First-principles data

formula & system & method & remark & result \\
\hline
a-InZnO (In:Zn = 1:2) & In atom (bonded to 5 O; to 4 O without the defect; 2.98 Å from the defect) at an O vacancy holding one H (charge +1; as H on metal; the missing O was bonded to 1 In and 3 Zn; nearest metals Zn at 1.9 Å, Zn at 1.9 Å, In at 2.4 Å, Zn at 2.8 Å and In at 3.0 Å) & HSE06 on r²SCAN geometries & such values missed their lab check, which had only other elements; a learned potential made the glass; includes a lasting rearrangement of the glass & quadrupole coupling C_Q of ¹¹⁵In -300 MHz \\
a-InZnO (In:Zn = 2:1) & In atom (bonded to 6 O at 2.13 to 2.41 Å), defect-free, quenched sample 7 & LAK on r²SCAN geometries & such values missed their lab check, which had only other elements; a learned potential made the glass & quadrupole coupling C_Q of ¹¹⁵In 134 MHz \\
a-InGaO (In:Ga = 1:1) & In atom (bonded to 5 O and 1 H; to 5 O without the defect; 2.23 Å from the defect) at interstitial H (charge -1; as H on metal; nearest metals In at 1.8 Å, In at 2.2 Å, In at 2.5 Å, Ga at 3.0 Å and Ga at 3.2 Å) & r²SCAN & such values missed their lab check, which had only other elements; a learned potential made the glass; usually not the lowest form at this charge & quadrupole coupling C_Q of ¹¹⁵In 269 MHz; field-gradient asymmetry η 0.81 \\
amorphous In-Ga-Zn-O (In:Ga:Zn = 2:1:1) & In atom (bonded to 5 O; 2.69 Å from the defect) at interstitial H (charge -1; as H on metal; nearest metals In at 1.8 Å, In at 2.7 Å, Zn at 2.8 Å, Zn at 2.9 Å and Zn at 3.5 Å) & LAK on r²SCAN geometries & such values missed their lab check, which had only other elements; a learned potential made the glass; usually not the lowest form at this charge & quadrupole coupling C_Q of ¹¹⁵In -315 MHz \\
amorphous In2O3 & In atom (bonded to 6 O at 2.12 to 2.31 Å) (the lower in coupling of 2 such), defect-free, quenched sample 6 & LAK on r²SCAN geometries & such values missed their lab check, which had only other elements; a learned potential made the glass & quadrupole coupling C_Q of ¹¹⁵In -155 MHz \\
a-InGaO (In:Ga = 2:1) & In atom (bonded to 6 O at 2.16 to 2.28 Å), defect-free, quenched sample 8 & LAK on r²SCAN geometries & such values missed their lab check, which had only other elements; a learned potential made the glass; the sign means little, as η is near 1 & quadrupole coupling C_Q of ¹¹⁵In -120 MHz \\
a-InZnO (In:Zn = 5:1) & In atom (bonded to 6 O; 3.73 Å from the defect) at an O vacancy (charge +2; the missing O was bonded to 1 In and 2 Zn; nearest metals In at 2.2 Å, Zn at 2.3 Å, Zn at 2.5 Å, In at 3.2 Å and In at 3.7 Å) & r²SCAN & such values missed their lab check, which had only other elements; a learned potential made the glass & quadrupole coupling C_Q of ¹¹⁵In -243 MHz; field-gradient asymmetry η 0.55 \\
a-InGaO (In:Ga = 1:2) & In atom (bonded to 7 O; 3.45 Å from the defect) at an O vacancy holding two H (charge +2; as one H on metal and a hydroxyl; the missing O was bonded to 2 Ga; nearest metals Ga at 1.8 Å, Ga at 2.0 Å, Ga at 2.7 Å, In at 3.3 Å and In at 3.5 Å) & LAK on r²SCAN geometries & such values missed their lab check, which had only other elements; a learned potential made the glass & quadrupole coupling C_Q of ¹¹⁵In -91 MHz \\
amorphous In-Ga-Zn oxide (In:Ga:Zn = 5:1:6) & In atom (bonded to 5 O at 2.01 to 2.22 Å), defect-free, quenched sample 5 & r²SCAN with semicore states & such values missed their lab check, which had only other elements; a learned potential made the glass & quadrupole coupling C_Q of ¹¹⁵In 234 MHz \\
a-InGaO (In:Ga = 3:1) & In atom (bonded to 5 O at 2.08 to 2.19 Å), defect-free, quenched sample 5 & LAK on r²SCAN geometries & such values missed their lab check, which had only other elements; a learned potential made the glass & quadrupole coupling C_Q of ¹¹⁵In 211 MHz \\
amorphous In-Ga-Zn-O (In:Ga:Zn = 2:1:3) & In atom (bonded to 6 O; 3.57 Å from the defect) at interstitial H (charge -1; as a hydroxyl; nearest metals Zn at 2.5 Å, Zn at 2.6 Å, In at 2.8 Å, Ga at 3.0 Å and In at 3.2 Å) & HSE06 on r²SCAN geometries & such values missed their lab check, which had only other elements; a learned potential made the glass; it may ionize in a larger cell; metals trap two of the electrons, and in HSE06 such forms are almost never as stable as charge +1; includes a lasting rearrangement of the glass & quadrupole coupling C_Q of ¹¹⁵In -213 MHz \\
amorphous In-Ga-Zn-O (In:Ga:Zn = 1:4:1) & In atom (with a share of the trapped electrons; neighbours O at 2.16, 2.17, 2.24 and 2.31 Å; nearest metal Ga at 2.94 Å; 1.8 Å from the defect) at an O vacancy holding one H (charge -1; as H on metal; the missing O was bonded to 1 In and 2 Ga; nearest metals In at 1.8 Å, Ga at 1.8 Å, Ga at 2.4 Å, Ga at 3.2 Å and Ga at 3.3 Å) & r²SCAN & such values missed their lab check, which had only other elements; a learned potential made the glass; metals trap two of the electrons, and in HSE06 such forms are almost never as stable as charge +1; the sign means little, as η is near 1 & quadrupole coupling C_Q of ¹¹⁵In 89 MHz; field-gradient asymmetry η 0.93 \\
amorphous In-Ga-Zn-O (In:Ga:Zn = 10:1:1) & In atom (bonded to 6 O; 3.17 Å from the defect) at interstitial H (charge +1; as a hydroxyl; nearest metals In at 2.7 Å, In at 2.7 Å, In at 2.7 Å, In at 3.2 Å and In at 3.2 Å) & r²SCAN & such values missed their lab check, which had only other elements; a learned potential made the glass; the structure isn't a minimum in HSE06; the sign means little, as η is near 1 & quadrupole coupling C_Q of ¹¹⁵In 310 MHz; field-gradient asymmetry η 0.95 \\
a-InGaO (In:Ga = 1:5) & In atom (bonded to 6 O at 2.10 to 2.43 Å), defect-free, quenched sample 7 & LAK on r²SCAN geometries & such values missed their lab check, which had only other elements; a learned potential made the glass & quadrupole coupling C_Q of ¹¹⁵In 210 MHz \\
amorphous In-Ga-Zn-O (In:Ga:Zn = 1:1:2) & In atom (bonded to 6 O; 3.61 Å from the defect) at an O vacancy holding one H (charge -1; as H on metal; the missing O was bonded to 1 In, 1 Ga and 2 Zn; nearest metals In at 1.6 Å, Ga at 1.6 Å, Zn at 2.5 Å, Ga at 2.9 Å and Zn at 2.9 Å) & r²SCAN & such values missed their lab check, which had only other elements; a learned potential made the glass; metals trap two of the electrons, and in HSE06 such forms are almost never as stable as charge +1 & quadrupole coupling C_Q of ¹¹⁵In -160 MHz; field-gradient asymmetry η 0.64 \\
amorphous In-Ga-Zn-O (In:Ga:Zn = 4:1:1) & In atom (bonded to 6 O; 3.27 Å from the defect) at interstitial H (charge -1; as H on metal; nearest metals Ga at 1.6 Å, In at 2.0 Å, In at 3.1 Å, In at 3.3 Å and In at 3.4 Å) & r²SCAN & such values missed their lab check, which had only other elements; a learned potential made the glass; usually not the lowest form at this charge; includes a lasting rearrangement of the glass & quadrupole coupling C_Q of ¹¹⁵In -140 MHz; field-gradient asymmetry η 0.39 \\
amorphous In-Ga-Zn oxide (In:Ga:Zn = 3:2:1) & In atom (with a share of the trapped electrons; neighbours O at 2.16, 2.17, 2.21, 2.22 and 2.28 Å; nearest metal In at 2.92 Å; 4.47 Å from the defect) at interstitial H (charge -1; as a hydroxyl; nearest metals Ga at 2.3 Å, Ga at 2.5 Å, In at 2.6 Å, In at 3.1 Å and In at 3.2 Å) & r²SCAN & such values missed their lab check, which had only other elements; a learned potential made the glass; metals trap two of the electrons, and in HSE06 such forms are almost never as stable as charge +1; includes a lasting rearrangement of the glass & quadrupole coupling C_Q of ¹¹⁵In -95 MHz; field-gradient asymmetry η 0.69 \\
amorphous In-Ga-Zn-O (In:Ga:Zn = 3:1:2) & In atom (with a share of the trapped electrons; neighbours O at 2.17, 2.18, 2.19 and 2.20 Å; H at 2.41 Å; nearest metal Ga at 2.71 Å; 2.07 Å from the defect) at an O vacancy with one H 2.3 Å away (charge -1; as H on metal; the missing O was bonded to 3 In and 1 Ga; the metals nearest to the vacant site are Ga at 1.8 Å, In at 2.1 Å, In at 2.3 Å, In at 2.7 Å and Zn at 3.0 Å) & r²SCAN & such values missed their lab check, which had only other elements; a learned potential made the glass; the structure isn't a minimum in HSE06; it may ionize in a larger cell; metals trap two of the electrons, and in HSE06 such forms are almost never as stable as charge +1 & quadrupole coupling C_Q of ¹¹⁵In 207 MHz; field-gradient asymmetry η 0.69 \\
amorphous In-Ga-Zn-O (In:Ga:Zn = 5:1:3) & In atom (bonded to 6 O; 3.71 Å from the defect) at an O vacancy with one H 2.4 Å away (charge -1; as H on metal; the missing O was bonded to 2 In, 1 Ga and 1 Zn; the metals nearest to the vacant site are In at 1.5 Å, In at 1.8 Å, Zn at 2.6 Å, Ga at 2.9 Å and Zn at 3.7 Å) & LAK on r²SCAN geometries & such values missed their lab check, which had only other elements; a learned potential made the glass; it may ionize in a larger cell; metals trap two of the electrons, and in HSE06 such forms are almost never as stable as charge +1 & quadrupole coupling C_Q of ¹¹⁵In 128 MHz \\
a-InZnO (In:Zn = 1:1) & In atom (bonded to 5 O; 3.88 Å from the defect) at an O vacancy holding one H (charge +1; as H on metal; the missing O was bonded to 2 In and 2 Zn; nearest metals Zn at 1.9 Å, In at 2.1 Å, Zn at 2.6 Å, In at 3.0 Å and In at 3.6 Å) & LAK on r²SCAN geometries & such values missed their lab check, which had only other elements; a learned potential made the glass & quadrupole coupling C_Q of ¹¹⁵In -100 MHz \\
a-InZnO (In:Zn = 1:3) & In atom (bonded to 6 O at 2.10 to 2.30 Å), defect-free, quenched sample 5 & LAK on r²SCAN geometries & such values missed their lab check, which had only other elements; a learned potential made the glass & quadrupole coupling C_Q of ¹¹⁵In 151 MHz \\
amorphous In-Ga-Zn-O (In:Ga:Zn = 3:1:1) & In atom (bonded to 5 O; to 6 O without the defect; 2.50 Å from the defect) at an O vacancy (charge +2; the missing O was bonded to 2 In and 2 Zn; nearest metals Zn at 2.2 Å, In at 2.5 Å, Zn at 2.6 Å, In at 2.7 Å and Zn at 3.6 Å) & r²SCAN & such values missed their lab check, which had only other elements; a learned potential made the glass & quadrupole coupling C_Q of ¹¹⁵In -293 MHz; field-gradient asymmetry η 0.61 \\
InGaZnO4 quenched into the amorphous state at 270 K ps⁻¹ & In atom (with a share of the trapped electrons; neighbours O at 2.14, 2.24, 2.25 and 2.29 Å; nearest metal Ga at 2.77 Å; 2.11 Å from the defect) at an O vacancy holding one H (charge -1; as H on metal; the missing O was bonded to 1 In, 1 Ga and 2 Zn; nearest metals Ga at 1.7 Å, Zn at 1.9 Å, In at 2.1 Å, Zn at 2.2 Å and Zn at 3.4 Å) & r²SCAN & such values missed their lab check, which had only other elements; a learned potential made the glass; metals trap two of the electrons, and in HSE06 such forms are almost never as stable as charge +1 & quadrupole coupling C_Q of ¹¹⁵In 224 MHz; field-gradient asymmetry η 0.62 \\
a-InZnO (In:Zn = 1:5) & In atom (bonded to 5 O at 2.07 to 2.26 Å), defect-free, quenched sample 6 & LAK on r²SCAN geometries & such values missed their lab check, which had only other elements; a learned potential made the glass & quadrupole coupling C_Q of ¹¹⁵In -154 MHz \\